Calculated properties

SevenNet-l3i5+D3(BJ) (machine-learned potential) gives a sheet of HfP₂O₆F₂ in P-3m1, #164 (3L) a cleavage energy of 0.30 J/m².
PET-OMat-S (machine-learned potential) gives a neutral interstitial Ar atom (Arᵢ) in Ba₂Au₅Ge₃ in P-4m2, #115 (30-site supercell, all Δμ = 0 relative to the elemental phases) an E_f of 3.44 eV.
LDA gives the (1 1 0) surface of galena (PbS) (film thickness 8.3 Å) an electron affinity χ of 3.62 eV. Experiment gives PbS (Fm-3m) an electron affinity of 4.6 eV (300 K).
PBEsol gives Hg substituting for Al (5-fold site) in Ca2Au4AgAl3 in C222 (1 in 9) a ΔE_sub of 0.77 eV.
PET-OMAD-S (machine-learned potential) gives Y₃CuAl₃Ge₂(10-10) in P-62m, #189 (film thickness 12.0 Å) a γ_surf of 1.16 J/m².
WC predicts that PtPd₂Te₃Se₃(11-20) in P3m1, #156 (film thickness 7.8 Å) has an electron work function of 4.86 eV.
r2SCAN predicts that HfNb₃Rh₁₂ in Im-3m, #229 has a theoretical density of 12.03 g/cm^3, an average distance from each atom to its closest neighbor of 2.725 Å, a lattice parameter along the a axis of 7.759 Å, an average bond length from Nb to its 12 closest atoms of 2.736 Å and an average bond length from Hf to its 12 closest atoms of 2.764 Å.
HSE06 predicts that RbAgO₂(1 0 0) in C2/c, #15 (film thickness 16.3 Å) has a theoretical direct band gap of 2.506 eV.